Calculated properties

Crystal	Space group	Case	Method	Remark	Result
alpha-quartz SiO2	No. 154	complex of a native oxygen interstitial and phosphorus substituting for silicon (O_i–P_Si), charge 0, spin 1/2, about C2 symmetry, nucleus: Si with 4 O at 1.60 to 1.64 Å, 4.04 Å from the atom with the most spin, mean of 2 alike	DD-PBE0 on HSE06 geometries	-	atomic spin population (Voronoi partitioning) 0.000 electrons
a-InGaZnO4	-	Ga atom (bonded to 4 O; 3.34 Å from the defect) at an O vacancy holding one H (charge -1; as H on metal; the missing O was bonded to 1 In, 1 Ga and 2 Zn; nearest metals Ga at 2.0 Å, In at 2.1 Å, Zn at 2.3 Å, Zn at 2.4 Å and In at 3.6 Å)	DFT-r2SCAN	not checked against measurements; a learned potential made the glass; it may ionize in a larger cell; metals trap two of the electrons, and in HSE06 such forms are almost never as stable as charge +1; without the cell's charged background, about 0.2 eV higher per unit of positive charge; with the core hole its sign may differ	initial-state contribution to the Ga 1s binding energy shift from the average over Ga atoms in the defect-free film -0.15 eV; defect-induced initial-state shift in the Ga 1s binding energy of the same atom 0.09 eV
Rh5Ga2As	No. 55	r2SCAN structure, axes c < a < b	r²SCAN+SOC	-	average Fermi velocity 2.36 ×10⁵ m/s
Si(001)-(2×1) surface terminated with hydrogen except at the reaction site	-	band of the umbrella of SiH3 bonded to Si (one mode per cell) at the reacting site after the step Si2H6(g) → Si2H5* + H* (at the two atoms of one dimer (bare Si and bare Si)), 2.4 nm² cell	r²SCAN+rVV10	not checked against measurements; this method's intensities are noisy on Si and Ge, and weak ones by twofold or more; the product may have lower forms	IIR per cell (E ⊥ surface) 5.4 km/mol
reaction Ru(Me-amd)2(CO)2* + O* → Ru(CH3NC(CH3)NCH2)(Me-amd)(CO)2* + OH* on Ru(10-15)	-	Me-amd: N,N'-dimethylacetamidinate	RPBE//rev-vdW-DF2	this method puts whole depositions too far uphill	reaction energy for separately adsorbed reactants and products 0.18 eV
clean Si0.75Ge0.25(001)-2×1	-	band of the symmetric Si-H stretch of SiH2 bonded to Si (one mode per cell) at the reacting site after the step Si2H6(g) → Si2H5* + H* (at the two atoms of one dimer (bare Si and bare Si)), 2.4 nm² cell	DFT-PBEsol	not checked against measurements; the product may have lower forms; rough, from few k-points	IR intensity per cell summed over both in-plane directions 7.4 km/mol
amorphous HfO2 with 6.7 OH per nm²	-	reaction O-[C3H9Si]* + Hf(NMe2)4 → O-Hf(NMe2)3* + [C3H9Si]NMe2 (Hf(NMe2)4 = tetrakis(dimethylamido)hafnium) at a full inhibitor layer of chlorotrimethylsilane (bound by SiMe3Cl + H* → SiC3H9* + HCl; 2.5 per nm²), less one molecule per cell,, 1.19 nm² cell	optB88-vdW//r²SCAN+rVV10	not checked against measurements; one patch of a glass that a learned potential made; other bonds change too	reaction energy to the adsorbed products, relative to the separated reactants -1.58 eV; E(separated products) − E(separated reactants) -0.66 eV
process SnFCl(g) + e⁻ → SnF(g) + Cl⁺(g) + 2e⁻	-	-	r²SCAN-D4//ωB97X-D3(BJ)	not checked against measurements	thermochemical reaction threshold ΔE(0 K) 17.12 eV
HCl adsorbed on amorphous Al2O3 with 7.2 F per nm²	-	coverage 0.90 per nm², intact	r²SCAN+rVV10	not checked against measurements; one small patch, and a learned potential made the glass; the surface is metastable, as it has a lower form; a bond of the surface opens	adsorption energy, defined as E(adsorbate/surface) − E(surface) − E(free adsorbate) -0.68 eV
rutile SnO2	-	nitrogen substituting for oxygen (NO), charge 0, spin 1/2, about C2v symmetry, nucleus: Sn with 5 O at 2.03 to 2.07 Å and 1 N at 2.10 Å, 2.1 Å from the atom with the most spin	DFT-HSE06	the isotropic part lacks core polarization	a_iso(¹¹⁹Sn) 313 MHz; anisotropic part (A∥ − a)/2 of the ¹¹⁹Sn hyperfine interaction 9.26 MHz
SiMe3(NMe2) adsorbed on Mo(110), with half a layer of O in threefold hollows (2×1)	-	coverage 0.89 per nm², intact	rev-vdW-DF2	not checked against measurements	adsorption energy, defined as E(adsorbate/surface) − E(surface) − E(free adsorbate) -0.73 eV
the reaction SiCl2N(CH3)2* → N(CH3)2* + SiCl2* on Si-terminated PtSi(011) (axes b < a < c)	-	-	harmonic transition-state theory on optB88-vdW//rev-vdW-DF2	the same calculation in rev-vdW-DF2 missed its lab check on barriers	log10(k1/s⁻¹), forward step, T = 200 °C 6.5; log10(k1/s⁻¹), forward step, T = 300 °C 7.7; log10(k1/s⁻¹), forward step, T = 400 °C 8.5; log10 kb (s⁻¹ per site, unit coverages) at 300 °C 6.1
scission of surface-bound Si(CH3)2 into surface-bound SiCH3 and CH3 on Co(0001)	-	-	harmonic transition-state theory on r²SCAN+rVV10//rev-vdW-DF2	the same calculation in rev-vdW-DF2 missed its lab check on barriers	log10(k1/s⁻¹), forward step, T = 200 °C 5.6; log10(k1/s⁻¹), forward step, T = 300 °C 6.8; log10(k1/s⁻¹), forward step, T = 400 °C 7.6; log10 kb (s⁻¹ per site, unit coverages) at 300 °C 6.3